r2SCAN+rVV10 run on clean wurtzite ZnO(101̄0), surface Zn atom (bonded to 3 O, and to Cl of the adsorbate; 0.1 Å above the adsorbate-free surface's top heavy atom) beside reacted SiMe3Cl (split into C3H9Si (on O) and Cl (on Zn)), adsorbed at an areal density of 0.75/nm² (remark: other products may be lower) finished: shortest bond length Zn-O = 1.94 Å, longest bond length Zn-O = 2.10 Å, bond length Zn-Cl (to the adsorbate) = 2.35 Å